Computed values

Formula  Symmetry  Case  Functional  Work function [eV]
Ga$_{3}$Pt$_{2}$Sc$_{3}$(10-10) slab  P-62m  12.2 Å film  PBEsol  3.72